Calculated properties

According to transition-state theory on HSE06-D3(BJ)//r²SCAN+rVV10, triethylaluminium adsorbed on a full inhibitor layer of (dimethylamino)trimethylsilane (bound by SiMe3(NMe2) + H* → SiC3H9* + C2H7N; 0.7 per nm²) on SiOCH model surface of methylated a-SiO₂ (2.8 Si-CH₃/nm², 1.4 OH/nm²) (1.45 nm² cell) (remark: not checked against measurements; one patch of a glass that a learned potential made; the slab may have a lower form; with estimated vibrations) has an activation energy of non-dissociative desorption at 250 °C (Arrhenius) of 0.78 eV, a log10 of the rate constant for non-dissociative desorption in s⁻¹ at 150 °C of 10.2 and a log10 of the rate constant for non-dissociative desorption in s⁻¹ at 250 °C of 12.0.
At the transition-state theory on rev-vdW-DF2//r²SCAN+rVV10 level, (cyclopentadienyl)tris(dimethylamido)hafnium adsorbed on a full inhibitor layer of pyrrole (bound by pyrrole → C4H4N* + ½ H2; 4.7 per nm²), less one molecule per cell, on clean W(110) (1.48 nm² cell) (remark: not checked against measurements; with estimated vibrations) shows an activation energy of non-dissociative desorption at 250 °C (Arrhenius) of 0.86 eV, a log10 of the rate constant for non-dissociative desorption in s⁻¹ at 150 °C of 8.8, a log10 of the rate constant for non-dissociative desorption in s⁻¹ at 250 °C of 10.8 and a log10 of the rate constant for non-dissociative desorption in s⁻¹ at 350 °C of 12.1.
At the transition-state theory on r²SCAN+rVV10 level, H2O adsorbed on a full inhibitor layer of acetylacetone (enol) (bound by Hacac + OH* → C5H7O2* + H2O; 2.8 per nm²) on wz-CoO(0001) with 5.7 bridging OH nm⁻², as a model of the native oxide on cobalt (1.40 nm² cell) (remark: this method missed its lab check on layers' densities and losses; includes a rearrangement of the surface) shows an activation energy of non-dissociative desorption at 250 °C (Arrhenius) of 0.99 eV, a log10(A_des / s⁻¹) for molecular desorption at 250 °C of 17.2, a log10 of the rate constant for non-dissociative desorption in s⁻¹ at 150 °C of 5.4, a log10 of the rate constant for non-dissociative desorption in s⁻¹ at 250 °C of 7.7, a log10 of the rate constant for non-dissociative desorption in s⁻¹ at 350 °C of 9.2 and a log10 of the rate constant for non-dissociative desorption in s⁻¹ at 450 °C of 10.3.
According to transition-state theory on rev-vdW-DF2//r²SCAN+rVV10, bis(tert-butylimido)bis(dimethylamido)molybdenum adsorbed on a-TiO₂ slab with 4.1 surface OH per nm² (1.46 nm² cell) (remark: not checked against measurements; one patch of a glass that a learned potential made) has an activation energy of non-dissociative desorption at 250 °C (Arrhenius) of 1.22 eV, a log10 of the rate constant for non-dissociative desorption in s⁻¹ at 150 °C of 9.9 and a log10 of the rate constant for non-dissociative desorption in s⁻¹ at 250 °C of 12.7.
At the transition-state theory on r²SCAN+rVV10 level, HfCl4 adsorbed on a full inhibitor layer of butanethiol (bound by BuSH → C4H9S* + H*; 4.4 per nm²) on bare NiSi(010), in the setting Pnma, whose b is the shortest axis (1.13 nm² cell) (remark: not checked against measurements; the slab has a lower form; with estimated vibrations) shows an activation energy of non-dissociative desorption at 250 °C (Arrhenius) of 0.51 eV, a log10(A_des / s⁻¹) for molecular desorption at 250 °C of 16.5, a log10 of the rate constant for non-dissociative desorption in s⁻¹ at 150 °C of 10.4, a log10 of the rate constant for non-dissociative desorption in s⁻¹ at 250 °C of 11.6 and a log10 of the rate constant for non-dissociative desorption in s⁻¹ at 350 °C of 12.3.
At the transition-state theory on r²SCAN+rVV10 level, tetrakis(dimethylamido)hafnium adsorbed on a full inhibitor layer of butyltrihydroxysilane (bound by Si(nBu)(OH)3 + NH2* → SiC4H11O3* + NH3; 3.4 per nm²) on NH₂/NH-terminated amorphous Si₃N₄ (4.3 NH₂/nm², 4.3 NH/nm²) (1.16 nm² cell) (remark: not checked against measurements; one patch of a glass that a learned potential made; the slab has a lower form; with estimated vibrations) shows an activation energy of non-dissociative desorption at 250 °C (Arrhenius) of 0.69 eV, a log10(A_des / s⁻¹) for molecular desorption at 250 °C of 19.1, a log10 of the rate constant for non-dissociative desorption in s⁻¹ at 150 °C of 10.9 and a log10 of the rate constant for non-dissociative desorption in s⁻¹ at 250 °C of 12.5.
At the transition-state theory on r²SCAN+rVV10 level, butanoic acid adsorbed on bare TiN(100) (1.16 nm² cell) (remark: not checked against measurements) shows an activation energy of non-dissociative desorption at 250 °C (Arrhenius) of 1.31 eV, a log10(A_des / s⁻¹) for molecular desorption at 250 °C of 18.0, a log10 of the rate constant for non-dissociative desorption in s⁻¹ at 150 °C of 2.4, a log10 of the rate constant for non-dissociative desorption in s⁻¹ at 250 °C of 5.4, a log10 of the rate constant for non-dissociative desorption in s⁻¹ at 350 °C of 7.4 and a log10 of the rate constant for non-dissociative desorption in s⁻¹ at 450 °C of 8.9.
At the transition-state theory on rev-vdW-DF2//r²SCAN+rVV10 level, bis(ethylbenzene)molybdenum adsorbed on a full inhibitor layer of ethanol (bound by EtOH + OH* → C2H5O* + H2O; 5.4 per nm²), less one molecule per cell, on a-Al₂O₃ slab with 7.2 surface OH per nm² (1.11 nm² cell) (remark: not checked against measurements; crowded by its periodic images; one patch of a glass that a learned potential made; the slab has a lower form; with estimated vibrations) shows an activation energy of non-dissociative desorption at 250 °C (Arrhenius) of 0.73 eV, a log10 of the rate constant for non-dissociative desorption in s⁻¹ at 150 °C of 9.8, a log10 of the rate constant for non-dissociative desorption in s⁻¹ at 250 °C of 11.4 and a log10 of the rate constant for non-dissociative desorption in s⁻¹ at 350 °C of 12.6.
According to transition-state theory on optB88-vdW//r²SCAN+rVV10, MoO2Br2 adsorbed on clean Ru(0001) (1.01 nm² cell) (remark: not checked against measurements; the adsorbed molecule has a nearly broken bond) has an activation energy of non-dissociative desorption at 250 °C (Arrhenius) of 3.47 eV, a log10 of the rate constant for non-dissociative desorption in s⁻¹ at 150 °C of -23.2, a log10 of the rate constant for non-dissociative desorption in s⁻¹ at 250 °C of -15.3, a log10 of the rate constant for non-dissociative desorption in s⁻¹ at 350 °C of -10.0 and a log10 of the rate constant for non-dissociative desorption in s⁻¹ at 450 °C of -6.1.
According to transition-state theory on optB88-vdW//r²SCAN+rVV10, HfCl4 adsorbed on a full inhibitor layer of ethanol (bound by EtOH → C2H5O* + H*; 5.1 per nm²), less one molecule per cell, on bare (001) face of TiSi₂ in the C54 structure (Strukturbericht notation) (1.57 nm² cell) (remark: not checked against measurements; the slab has a lower form; with estimated vibrations) has an activation energy of non-dissociative desorption at 250 °C (Arrhenius) of 0.60 eV, a log10 of the rate constant for non-dissociative desorption in s⁻¹ at 150 °C of 9.4, a log10 of the rate constant for non-dissociative desorption in s⁻¹ at 250 °C of 10.7 and a log10 of the rate constant for non-dissociative desorption in s⁻¹ at 350 °C of 11.6.
According to transition-state theory on optB88-vdW//r²SCAN+rVV10, MoCl5 adsorbed on a full inhibitor layer of acetylacetone (enol) (bound by Hacac → C5H7O2* + ½ H2; 3.3 per nm²) on bare Mo(110) (1.54 nm² cell) (remark: not checked against measurements; each molecule is taken to wait as the bound ion; the adsorbed precursor is ionized, so this holds only at about one per cell; with estimated vibrations) has an activation energy of non-dissociative desorption at 400 °C (Arrhenius) of 1.56 eV, a log10 of the rate constant for non-dissociative desorption in s⁻¹ at 250 °C of 1.8, a log10 of the rate constant for non-dissociative desorption in s⁻¹ at 400 °C of 5.2 and a log10 of the rate constant for non-dissociative desorption in s⁻¹ at 550 °C of 7.3.
At the transition-state theory on optB88-vdW//r²SCAN+rVV10 level, tetrakis(tert-butoxo)hafnium adsorbed on a full inhibitor layer of (dimethylamino)trimethylsilane (bound by SiMe3(NMe2) + H* → SiC3H9* + C2H7N; 2.5 per nm²), less one molecule per cell, on a-HfO₂ slab with 6.7 surface OH per nm² (1.19 nm² cell) (remark: not checked against measurements; crowded by its periodic images; one patch of a glass that a learned potential made; with estimated vibrations) shows an activation energy of non-dissociative desorption at 250 °C (Arrhenius) of 1.58 eV, a log10 of the rate constant for non-dissociative desorption in s⁻¹ at 150 °C of 2.0, a log10 of the rate constant for non-dissociative desorption in s⁻¹ at 250 °C of 5.6 and a log10 of the rate constant for non-dissociative desorption in s⁻¹ at 350 °C of 8.1.
According to transition-state theory on r²SCAN+rVV10, (1-ethyl-1,4-cyclohexadiene)(ethylbenzene)ruthenium adsorbed on Cu2O(100) with 5.6 bridging OH per nm² (a model of copper's native oxide) (1.43 nm² cell) (remark: not checked against measurements; crowded by its periodic images) has an activation energy of non-dissociative desorption at 250 °C (Arrhenius) of 1.11 eV, a log10(A_des / s⁻¹) for molecular desorption at 250 °C of 18.7, a log10 of the rate constant for non-dissociative desorption in s⁻¹ at 150 °C of 5.5, a log10 of the rate constant for non-dissociative desorption in s⁻¹ at 250 °C of 8.0, a log10 of the rate constant for non-dissociative desorption in s⁻¹ at 350 °C of 9.7 and a log10 of the rate constant for non-dissociative desorption in s⁻¹ at 450 °C of 10.9.